Q: What does mBEEF give for a Hg dopant on an Al site (Hg_{Al}) in AlCNb2 MAX phase (P6_3/mmc) (1 in 8) (remark: doubtful: it includes the strain energy of another functional's geometry)?
A: The substitution energy is 1.00 eV.